BeMgSi (P63/mmc, #194)
functional: r2SCAN, from the Fermi surface
mean plasma frequency: 3.26 eV

BiSb4Sn2 (R-3m, #166)
functional: r2SCAN, from the Fermi surface
mean plasma frequency: 8.45 eV

C2IrW3 (P-6m2, #187)
functional: r2SCAN, from the Fermi surface
mean plasma frequency: 4.07 eV

B2CN (Pmma, #51)
functional: r2SCAN, from the Fermi surface
mean plasma frequency: 5.70 eV